Calculated properties

free-standing (100) slab of polar orthorhombic (Pca21) HfO₂ with 6 cation layers, ε_biaxial = +1.5%, bare slab, polar axis ∥ [001] / r2SCAN+rVV10 (remark: not checked against measurements) / ΔE_bulk of the parent crystal at the same strain vs. the strain-free m-phase (P21/c): 66.2 meV per cation